rev-vdW-DF2//r2SCAN+rVV10 run on clean (100) surface of TiN, reaction [C6H6N]* + Mo(MeCp)(CO)2(NO) → [C6H6N]Mo(MeCp)(CO)(NO)* + CO (Mo(MeCp)(CO)2(NO) = dicarbonyl(methylcyclopentadienyl)(nitrosyl)molybdenum) at a full inhibitor layer of aniline (bound by aniline → C6H6N* + ½ H2; 4.5 per nm²), 1.78 nm² cell (remark: not checked against measurements; from a constrained structure, not a true saddle) finished: apparent barrier (transition state vs. separated reactants) = 4.11 eV
optB88-vdW//r2SCAN+rVV10 run on W(110), with half a layer of O in threefold hollows (2×1), reaction [C6H6N]* + Hf(NMe2)4 → NMe2* + [C6H6N]Hf(NMe2)3 (Hf(NMe2)4 = tetrakis(dimethylamido)hafnium) at a full inhibitor layer of aniline (bound by aniline → C6H6N* + ½ H2; 3.5 per nm²), less one molecule per cell,, 1.70 nm² cell (remark: not checked against measurements; from a constrained structure, not a true saddle) finished: apparent barrier (transition state vs. separated reactants) = 0.81 eV, energy barrier with respect to the adsorbed state = 2.13 eV
optB88-vdW//r2SCAN+rVV10 run on bare Cu(110), reaction [C4H9S]* + HfCl4 → Cl* + [C4H9S]HfCl3 at a full inhibitor layer of butanethiol (bound by BuSH → C4H9S* + ½ H2; 5.6 per nm²), less one molecule per cell,, 1.08 nm² cell (remark: not checked against measurements; from a constrained structure, not a true saddle; the products lie above the transition state; the top may be a constrained point on the way into the layer) finished: apparent barrier (transition state vs. separated reactants) = 0.07 eV
rev-vdW-DF2//r2SCAN+rVV10 run on amorphous Si3N4 with 4.3 NH2 and 4.3 NH per nm², reaction N-H* + HfCl4 → N-HfCl3* + HCl at a full inhibitor layer of phenol (bound by phenol → C6H5O* + H*; 1.7 per nm²), 1.16 nm² cell (remark: not checked against measurements; its edge-sharing tetrahedra may be unusually reactive; one patch of a glass that a learned potential made; the slab has a lower form) finished: apparent barrier (transition state vs. separated reactants) = -1.10 eV, energy barrier with respect to the adsorbed state = 0.60 eV, shift of the transition-state energy by the inhibitor, inhibited less uninhibited surface, each at its best site = -0.03 eV, reaction energy with the products still adsorbed, referenced to the separated reactants = -1.79 eV, net reaction energy with reactants and products at infinite separation = -0.74 eV
rev-vdW-DF2//r2SCAN+rVV10 run on a-SiO2 (4.1 OH/nm²), reaction O-H* + Si(NCO)4 → O-Si(NCO)3* + HNCO at a full inhibitor layer of (dimethylamino)trimethylsilane (bound by SiMe3(NMe2) + H* → SiC3H9* + C2H7N; 2.8 per nm²), 1.45 nm² cell (remark: not checked against measurements; one patch of a glass that a learned potential made; the slab has a lower form) finished: apparent barrier (transition state vs. separated reactants) = 2.07 eV, energy barrier with respect to the adsorbed state = 2.67 eV, shift of the transition-state energy by the inhibitor, inhibited less uninhibited surface, each at its best site = 1.75 eV, reaction energy with the products still adsorbed, referenced to the separated reactants = 0.19 eV, net reaction energy with reactants and products at infinite separation = 0.49 eV
rev-vdW-DF2//r2SCAN+rVV10 run on clean Co(0001) surface, reaction C2H5O* + H2 → EtOH + H* at a full inhibitor layer of ethanol (bound by EtOH → C2H5O* + ½ H2; 5.4 per nm²), 1.47 nm² cell (remark: r2SCAN+rVV10 missed its lab check on layers' densities and losses) finished: apparent barrier (transition state vs. separated reactants) = 0.56 eV, reaction energy with the products still adsorbed, referenced to the separated reactants = -0.30 eV, net reaction energy with reactants and products at infinite separation = 0.16 eV, desorption energy E_des of the gas-phase product = 0.46 eV
rev-vdW-DF2//r2SCAN+rVV10 run on bare Mo(110), reaction Mo(CO)6 → Mo(CO)5* + CO* at a full inhibitor layer of hexanethiol (bound by HexSH → C6H13S* + ½ H2; 5.9 per nm²), 1.54 nm² cell (remark: not checked against measurements; a structure isn't fully relaxed; the inhibitors move aside, over an unknown barrier; the top may be a constrained point on the way into the layer) finished: apparent barrier (transition state vs. separated reactants) = 5.01 eV, shift of the transition-state energy by the inhibitor, inhibited less uninhibited surface, each at its best site = 9.63 eV
rev-vdW-DF2//r2SCAN+rVV10 run on a-HfO2 (6.7 OH/nm²), reaction Hf(NMe2)4 → HfC8H24N4(H)* (in which the surface's O-H bond parts, with what it took from the surface in brackets; Hf(NMe2)4 = tetrakis(dimethylamido)hafnium) at a full inhibitor layer of phenylphosphonic acid (bound by PhPO3H2 + OH* → PC6H5O3* + H* + H2O; 3.3 per nm²), 1.19 nm² cell (remark: not checked against measurements; one patch of a glass that a learned potential made) finished: apparent barrier (transition state vs. separated reactants) = 0.49 eV, energy barrier with respect to the adsorbed state = 1.32 eV, reaction energy with the products still adsorbed, referenced to the separated reactants = -0.32 eV
optB88-vdW//r2SCAN+rVV10 run on clean Ru(0001) surface, reaction MoO2(acac)2 → MoO2(acac)* + acac* (MoO2(acac)2 = bis(acetylacetonato)dioxomolybdenum), 1.57 nm² cell (remark: r2SCAN+rVV10 missed its lab check on barriers; a higher saddle may lie on the way; an unconfirmed saddle) finished: apparent barrier (transition state vs. separated reactants) = -2.54 eV
rev-vdW-DF2//r2SCAN+rVV10 run on rutile SnO2(110) with 4.7 nm⁻² terminal OH and 4.7 nm⁻² bridging OH, reaction Ru(tmm)(CO)3 → Ru(tmm)(CO)2* + CO (Ru(tmm)(CO)3 = tricarbonyl(trimethylenemethane)ruthenium) at a full inhibitor layer of (dimethylamino)trimethylsilane (bound by SiMe3(NMe2) + H* → SiC3H9* + C2H7N; 2.3 per nm²), less one molecule per cell,, 1.29 nm² cell (remark: not checked against measurements; an unconfirmed saddle; sensitive to the slab's thickness) finished: apparent barrier (transition state vs. separated reactants) = 1.16 eV, energy barrier with respect to the adsorbed state = 1.75 eV, shift of the transition-state energy by the inhibitor, inhibited less uninhibited surface, each at its best site = -0.02 eV
optB88-vdW//r2SCAN+rVV10 run on clean (110) surface of NiAl, reaction Ru(EtCp)2 → C14H17Ru* + H* (by C-H scission; Ru(EtCp)2 = bis(ethylcyclopentadienyl)ruthenium) at a full inhibitor layer of aniline (bound by aniline → C6H6N* + ½ H2; 4.3 per nm²), less one molecule per cell,, 0.92 nm² cell (remark: not checked against measurements) finished: apparent barrier (transition state vs. separated reactants) = 0.93 eV, shift of the transition-state energy by the inhibitor, inhibited less uninhibited surface, each at its best site = 0.97 eV, reaction energy with the products still adsorbed, referenced to the separated reactants = -0.40 eV
rev-vdW-DF2//r2SCAN+rVV10 run on amorphous Si2N2O functionalized with NH2 at 1.7/nm², OH at 3.4/nm² and NH at 3.4/nm², reaction O-H* + Hf(OtBu)4 → O-Hf(OtBu)3* + tBuOH (Hf(OtBu)4 = tetrakis(tert-butoxo)hafnium), 1.18 nm² cell (remark: r2SCAN+rVV10 missed its lab check on barriers; crowded by its periodic images; its edge-sharing tetrahedra may be unusually reactive; one patch of a glass that a learned potential made; the slab has a lower form) finished: apparent barrier (transition state vs. separated reactants) = -0.72 eV